Computed values

## BaY2Te4 (barium yttrium telluride) in Pnma, no. 62
DFT (r2SCAN) results
density: 5.44 g/cm³
energy above competing phases: -33 meV/atom
cohesive energy: 4.62 eV/atom

## Ba3ZnO4 (barium zinc oxide) in R-3c, no. 167
r2SCAN+rVV10 results
density: 6.12 g/cm³
energy above competing phases: 29 meV/atom
cohesive energy: 5.04 eV/atom

## ordered Cs1.5Na0.5S in Ibam, no. 72
r2SCAN+rVV10 results
density: 3.73 g/cm³
energy above competing phases: 53 meV/atom
cohesive energy: 2.85 eV/atom

## V3MoO6 (vanadium molybdenum oxide) in R3, no. 146
r2SCAN+U results
density: 5.40 g/cm³
energy above competing phases: 14 meV/atom

## MgAl2S4 (magnesium thioaluminate) in Cccm, no. 66
DFT (r2SCAN) results
density: 2.42 g/cm³
energy above competing phases: 161 meV/atom
cohesive energy: 4.20 eV/atom

## Y3SiN in P4/mbm, no. 127
DFT-PBEsol results
density: 5.11 g/cm³
energy above competing phases: 79 meV/atom
states at Fermi level: 0.84 per eV per atom

## Y3Sn intermetallic in P42/n, no. 86
DFT (r2SCAN) results
density: 5.23 g/cm³
energy above competing phases: 44 meV/atom
cohesive energy: 4.44 eV/atom
states at Fermi level: 0.78 per eV per atom

## Th2Se2S in R-3m
rev-vdW-DF2 results
density: 7.63 g/cm³
energy above competing phases: 145 meV/atom
states at Fermi level: 0.52 per eV per atom

## Ca2Pd2Ga in C2/c
DFT (r2SCAN) results
density: 5.66 g/cm³
energy above competing phases: -37 meV/atom
cohesive energy: 3.84 eV/atom
states at Fermi level: 0.23 per eV per atom

## Ca2RhAl3 intermetallic in P63/mmc, no. 194
DFT (r2SCAN) results
density: 3.71 g/cm³
energy above competing phases: 1 meV/atom
cohesive energy: 4.01 eV/atom
states at Fermi level: 0.49 per eV per atom

## Ta6Nb3Te2S3 in P21/m
r2SCAN+rVV10 results
density: 10.84 g/cm³
energy above competing phases: 4 meV/atom
cohesive energy: 6.68 eV/atom
states at Fermi level: 0.45 per eV per atom

## FeV2O6 in P-1
r2SCAN+U results
density: 4.16 g/cm³
energy above competing phases: 26 meV/atom

## SiTeS in C2/m, no. 12
DFT (r2SCAN) results
density: 3.17 g/cm³
cohesive energy: 3.70 eV/atom

## Na3Ag2In9 in Immm
DFT (r2SCAN) results
density: 6.30 g/cm³
energy above competing phases: 11 meV/atom
cohesive energy: 2.35 eV/atom
states at Fermi level: 0.33 per eV per atom

## Pt8Zn in I4/mmm
DFT (r2SCAN) results
density: 19.93 g/cm³
energy above competing phases: 10 meV/atom
cohesive energy: 5.39 eV/atom
states at Fermi level: 0.86 per eV per atom

## CaAl2Se4 (calcium aluminum selenide) in Cccm, no. 66
r2SCAN+rVV10 results
density: 3.90 g/cm³
energy above competing phases: 6 meV/atom
cohesive energy: 4.32 eV/atom

## BiInO3 in Pna21
DFT (r2SCAN) results
density: 8.73 g/cm³
cohesive energy: 4.18 eV/atom

## β-C2S in P21/c, no. 14
DFT (r2SCAN) results
density: 3.33 g/cm³
energy above competing phases: 14 meV/atom
cohesive energy: 6.20 eV/atom
lab value: density = 3.27 g/cm³ (β, 298 K)

## Si2Te in Pmmn
vdW-DF-cx results
density: 4.20 g/cm³
energy above competing phases: 92 meV/atom
states at Fermi level: 0.14 per eV per atom

## LiCa3Si2N5 in C2/c
DFT (r2SCAN) results
density: 3.11 g/cm³
energy above competing phases: -10 meV/atom
cohesive energy: 5.07 eV/atom

## Sc4Rh7Ge6 (scandium rhodium germanide) in Im-3m, no. 229
DFT (r2SCAN) results
density: 8.28 g/cm³
energy above competing phases: -63 meV/atom
cohesive energy: 5.53 eV/atom
states at Fermi level: 0.44 per eV per atom
lab value: density = 8.269 g/cm³ (U4Re7Si6 type, 293 K)

## BaSb3 (barium antimonide) in C2/m, no. 12
DFT (r2SCAN) results
density: 5.83 g/cm³
energy above competing phases: -23 meV/atom
cohesive energy: 3.11 eV/atom
states at Fermi level: 0.10 per eV per atom

## TmAu2 in I4/mmm
DFT (r2SCAN) results
density: 15.58 g/cm³
energy above competing phases: -82 meV/atom
states at Fermi level: 0.32 per eV per atom

## Y2MgPd3 in P4/mmm
DFT (r2SCAN) results
density: 7.35 g/cm³
energy above competing phases: 40 meV/atom
cohesive energy: 4.53 eV/atom
states at Fermi level: 0.43 per eV per atom